Computed values

TPSS predicts that BeTiNi2 (P4/mmm) has a density of states within about 0.4 eV of the Fermi level of 0.686 states/eV per atom. PBE predicts that the ordered Sc₀.₆Al₀.₄N(100) surface (C2/m, No. 12) (13.3 Å thick layer) has an electron affinity of 4.64 eV. PET-MAD-S 1.6 (machine-learned potential) gives a neutral vacant Mg site (3-fold site) in As₃Mg₂Sn₂ (R3m, No. 160) (28-atom supercell, elemental reference states) a formation energy of 1.25 eV. PBE predicts that S at the I position in a sheet of HfIN (substitution level 1/8) has a lattice constant a of 3.680 Å, a height between the outermost atoms of 7.139 Å, a mean distance from the doped site to its 12 nearest neighbours of 3.279 Å and a change in area per atom of -1.959 %. PET-MAD-S 1.6+D3(BJ) (machine-learned potential) predicts that ordered CaSe₀.₇₅S₀.₂₅ (Pm-3m, No. 221) has a bulk modulus of 53 GPa. MACE-MPA-0 (machine-learned potential) predicts that CoGe₂Ni (Pmc2₁, No. 26) has a formation energy of -0.28 eV/atom. LDA predicts that an atomically thin sheet of monoclinic InSe (N = 2 layers) has an ionization potential of 5.63 eV. TPSS predicts that an atomically thin sheet of brucite H₂MgO₂ (N = 2 layers) has an ionization potential of 4.45 eV. Experimentally, undoped ClLi (NaCl structure, Fm-3m) has a band gap of 9.4 eV. vdW-DF-cx predicts that neutral interstitial H in rock-salt ClLi (Fm-3m, No. 225) (supercell size: 32 atoms) has a computed widest gap near the Fermi level of 2.972 eV and a computed gap between filled and empty levels of 1.542 eV. PBEsol gives the Li₂NbO₆Ta(11-20) surface (R-3, No. 148) (10.3 Å thick layer) a surface energy of 1.11 J/m2. WC predicts that O at the F position in F₂HIn (P4/mmm, No. 123) (x_O = 25%) has a net spin moment of the cell of 0.991 μB and a largest spin moment on one atom of 0.739 μB. PET-OMAD-S (machine-learned potential) gives Bi4Se4IBr3 (Pm) (remark: doubtful: the cell and its end members may not have kept one structure) an energy of mixing from BiSeI and BiSeBr in the Pnma structure of 2.529 meV/atom. LDA gives a neutral vacant F site in fluorite F₂Sr (supercell size: 24 atoms) a net spin moment of the cell of 1 μB and a largest spin moment on one atom of 0.041 μB. LDA gives KCrS2 (R-3m) a magnetic moment of 0.75 μB/atom. HSE06@PBE gives the (100) surface of In2GaP3 (Imm2) (8.0 Å film) a computed smallest direct gap of 2.061 eV. vdW-DF2 gives a neutral vacant Hf site in HfO₅W (Pmma, No. 51) (28-atom supercell, elemental reference states) (remark: doubtful: it includes the strain energy of another functional's geometry) a formation energy of 15.13 eV. MACE-MPA-0 (machine-learned potential) predicts that a neutral Hf-on-Sn antisite defect in HfS₈Sn₂Ti (C2/m, No. 12) (24-atom supercell, elemental reference states) has a formation energy of -3.60 eV. Measurements on MoS2 (P63/mmc) find an electron affinity of 4 eV. r2SCAN+rVV10 gives an atomically thin sheet of 3R-MoS₂ (R3m, No. 160) (N = 3 layers) (remark: doubtful) an electron affinity of 4.37 eV. PBE predicts that a neutral vacant O site (4-fold site) in monoclinic HfO₂ (supercell size: 24 atoms) has a mean outward shift of the defect site's first shell of neighbours of -0.004 Å and a largest shift of a host atom of 0.057 Å. PBE gives the beta-GaInO₃(100) surface (19.4 Å thick layer) an electron affinity of 5.03 eV. PBE+D3(BJ) predicts that Mo₂S₂Se₄W (Cm, No. 8) has a computed smallest direct gap of 1.216 eV. PBE gives PtTi₂Zn (P4mm, No. 99) a formation energy of -0.54 eV/atom. PBEsol gives the CoFe₄(001) surface (C2/c, No. 15) (4.4 Å thick layer) (remark: doubtful) a mean distance to the nearest neighbour of 2.275 Å, a distance between the film's outermost nuclei of 3.604 Å and a shortest distance between two atoms of 2.240 Å. PET-MAD-S 1.6 (machine-learned potential) predicts that the (11-20) surface of Mg4GaBi (R-3m) (9.3 Å film) has a surface energy of 0.67 J/m2.